gaseous TiCl4(NCMe), name: (acetonitrile)tetrachlorotitanium
functional: ωB97M-V//ωB97X-D3(BJ)
Ti 3d character of the added electron's orbital in the dissociated anion: 72 %
Cl 3p character of the added electron's orbital in the dissociated anion: 19 %
portion of the attached electron's MO in the fragmented anion not spanned by the occupied free-atom shells: 8 %
root-mean-square (RMS) radius of the attached electron's orbital in the fragmented anion: 1.3 Å